Computed values

compound, system, functional, remark, result
C-doped anatase TiO2 (1 C replacing Ti per 8 f.u.), "stress-free, space group P1", r2SCAN+rVV10, not checked against measurements, effective coordination number of C 3; largest displacement of C from its ideal site 1.15 Å; largest displacement of O from its ideal site 0.46 Å
rocksalt AlN co-doped with 8.33% Hf on the cation sublattice and 8.33% C on the anion sublattice, "stress-free, one quasi-random Al44Hf4C4N44 cell", r2SCAN+rVV10, -, effective coordination number of C 5.8; mean bond length of C 2.071 Å
tetragonal polymorph of Hf0.5Zr0.5O2 (P42/nmc) with carbon replacing 6.25% of the host cations, "stress-free, one quasi-random Hf15Zr15C2O64 cell", r2SCAN+rVV10, "the tetragonal cell is distorted, and is tetragonal only on average", effective coordination number of C 3.0; mean bond length of C 1.291 Å; effective coordination number of Hf 6.4; mean bond length of Hf 2.121 Å; effective coordination number of Zr 6.5; mean bond length of Zr 2.141 Å
"w-AlN:(Hf,C) with Hf substituting 2.08% of cations and C substituting 2.08% of anions", "stress-free, one quasi-random Al47HfCN47 cell", r2SCAN+rVV10, -, effective coordination number of C 4.0; mean bond length of C 1.947 Å
monoclinic (P21/c) HfO2 with C on 3.12% of the cation sites, "stress-free, one quasi-random Hf31CO64 cell", r2SCAN+rVV10, -, effective coordination number of C 3.0; mean bond length of C 1.284 Å; effective coordination number of Hf 6.7; mean bond length of Hf 2.124 Å; effective coordination number of O 3.3; mean bond length of O 2.083 Å
antipolar orthorhombic (Pbca) Hf0.5Zr0.5O2 with C on 3.12% of the cation sites, "stress-free, one quasi-random Zr16Hf15CO64 cell", r2SCAN+rVV10, -, effective coordination number of C 3.0; mean bond length of C 1.289 Å; effective coordination number of Hf 6.8; mean bond length of Hf 2.132 Å; effective coordination number of Zr 6.7; mean bond length of Zr 2.145 Å
"w-AlN:(Ti,C) with Ti substituting 2.08% of cations and C substituting 2.08% of anions", "stress-free, one quasi-random Al47TiCN47 cell", r2SCAN+rVV10, -, effective coordination number of C 4.0; mean bond length of C 1.927 Å